Calculated properties

With r2SCAN+rVV10, we obtain for Cr₂SeSI₂ (space group Imm2, no. 44) an energy separation between spin-up and spin-down conduction band minima of 0.72 eV.

With r2SCANh, we obtain for La₃CuSnS₇ (space group P6₃, no. 173) a volume of 23.6 Å³/atom.

With r²SCAN, we obtain for L12 ZrPt₃ a shear modulus of 111 GPa and a modulus of elasticity of 288 GPa.

Calculations on RbBi₂F₇ (space group P-3m1, no. 164) with r²SCAN yield an E_f of -2.65 eV/atom.

Calculations on Sb₂Po₂Te (space group R-3m, no. 166) with r2SCAN+D4 yield a volume of 34.2 Å³/atom.

Calculations on AcCdInO₄ (space group P2₁/c, no. 14) with r²SCAN yield a volume of 14.7 Å³/atom.

With r²SCAN, we obtain for Ba2B3O4F5 (space group P21) an E_f of -3.36 eV/atom.

With r²SCAN, we obtain for CaFe6Ga6 (space group Immm) a volume of 14.4 Å³/atom.